Computed values

[HSE06] wurtzite AlN in P63mc, interstitial H, charge 0, spin 1/2, about C3v symmetry, nucleus: Al with 4 N at 1.89 Å, 3.8 Å from the atom with the most spin, mean of 3 alike (remark: this charge is never the stable one): ²⁷Al quadrupolar coupling constant = 1.55 MHz, quadrupolar asymmetry parameter η_Q = 0.18, integrated spin magnetization in the atom's Voronoi volume = 0.003 electrons, PAW-sphere p spin population of the atom = 0.001 electrons, d-orbital spin population in the atom's PAW sphere = 0.001 electrons
[transition-state theory on optB88-vdW//r²SCAN+rVV10] clean W(110) surface, reaction HfCp(NMe2)3 → C11H22HfN3* + H* (by C-H scission; HfCp(NMe2)3 = (cyclopentadienyl)tris(dimethylamido)hafnium) at a full inhibitor layer of 3-hexyne (bound by hexyne → C6H9* + ½ H2; 3.4 per nm²), lateral cell area 1.48 nm², under 10 Pa of gas (remark: not checked against measurements; a product has no bond to the surface, and might desorb; assumes that the H is carried off; with estimated vibrations): log10 of the net turnover frequency in s⁻¹ at 150 °C, neglecting competing reactions = -27.7, log10 of the net turnover frequency in s⁻¹ at 250 °C, neglecting competing reactions = -23.7, log10 of the net turnover frequency in s⁻¹ at 350 °C, neglecting competing reactions = -21.0